Within RPBE, Ti transport along the (11-21)/[1-100] symmetric tilt grain boundary in hexagonal close-packed Ru (remark: the same calculation in r2SCAN missed its lab check) is found to have a segregation energy referenced to the solute's lowest-energy site in bulk Ru (negative values favor segregation) of -0.39 eV.